Calculated properties

crystal & symmetry & system & method & remark & electron work function [eV] \\
\hline
gallium(III) antimonide (GaSb) & - & (100) thin film, approximately 14 Å thick, with Bi on the outermost Sb sites & LDA & - & 4.42 \\
VRuRhZn(110) surface & F$\bar{4}$3m, no. 216 & slab thickness = 6.3 Å & r2SCAN & - & 4.70 \\
PtGaSi & - & (101) thin film, roughly 10 angstroms thick, using the ordered phase's crystallographic axes & MS-PBEl & - & 4.72 \\
HfCrFeAl(110) surface & F$\bar{4}$3m, no. 216 & slab thickness = 4.3 Å & mBEEF & doubtful & 3.86 \\
Ta$_{5}$Nb$_{4}$Pt(101) surface & P4/mmm, no. 123 & slab thickness = 9.6 Å & r2SCAN+SOC & - & 3.57 \\
BaNiSb & P213 & (110) surface, 9.7 Å film & HSEsol & - & 2.50 \\
Sr$_{2}$Ag$_{2}$Ge & - & (010) thin film, approximately 12 Å thick, indexed in the ordered unit cell, with Zn on the outermost Ag sites & PBEsol & - & 2.88 \\
Ti$_{5}$Fe$_{4}$Rh(110) surface & P4/mmm, no. 123 & slab thickness = 6.2 Å & PBEsol & - & 4.56 \\
AuCu$_{8}$(110) surface & I4/mmm, no. 139 & slab thickness = 10.9 Å & HSE06 & - & 4.28 \\
Mg$_{4}$NbRh$_{5}$(101) surface & P4/mmm, no. 123 & slab thickness = 12.2 Å & r2SCAN+D3(BJ) & - & 3.74 \\
BaPt(11$\bar{2}$0) surface & P6$_{3}$/mmc, no. 194 & slab thickness = 10.0 Å & PBEsol & - & 2.36 \\
ScTi$_{3}$In$_{3}$(0001) surface & P6$_{3}$/m, no. 176 & slab thickness = 4.7 Å & PBEsol & - & 4.20 \\
Fe$_{3}$PtNi$_{2}$(110) surface & P4/mmm, no. 123 & slab thickness = 7.3 Å & r2SCAN & - & 4.72 \\
V$_{7}$Co(100) surface & I4/mmm, no. 139 & slab thickness = 10.3 Å & PBEsol & - & 4.78 \\
V$_{3}$Mo$_{2}$Ru(110) surface & P4/mmm, no. 123 & slab thickness = 8.5 Å & HSE06 & - & 4.65 \\
Rh$_{2}$In$_{2}$Sn(10$\bar{1}$0) surface & P$\bar{3}$m1, no. 164 & slab thickness = 3.8 Å & HSE06 & - & 4.15 \\
TiPtSi$_{2}$(010) surface & Pmn2$_{1}$, no. 31 & slab thickness = 5.6 Å & r2SCAN & - & 4.31 \\
ZnInSn(110) surface & F$\bar{4}$3m, no. 216 & slab thickness = 4.6 Å & HSE06 & - & 4.13 \\
ordered Ta$_{2}$Ge$_{0.5}$Si$_{0.5}$ & - & (101) thin film, approximately 8 Å thick, with Pd on the outermost Ge sites & HSE12s+SOC & - & 4.29 \\
MnAu$_{2}$Zn & - & (110) thin film, approximately 9 Å thick, with Ag on the outermost Au sites & HSE06 & - & 4.38 \\
Hf$_{5}$CoZn$_{4}$(110) surface & P4/mmm, no. 123 & slab thickness = 6.8 Å & LDA & - & 3.96 \\
Pd$_{4}$AgO$_{8}$(110) surface & C2/m, no. 12 & slab thickness = 15.6 Å & PBEsol & - & 6.20 \\
Zr$_{2}$Ge & - & (101) thin film, approximately 10 Å thick, with Si on the outermost Ge sites & HSE06 & doubtful: this k-mesh is coarse for a metal & 3.31 \\
ordered ScTe$_{0.5}$Se$_{0.5}$(11$\bar{2}$0) surface & P$\bar{6}$m2, no. 187 & slab thickness = 7.7 Å & WC & - & 3.19 \\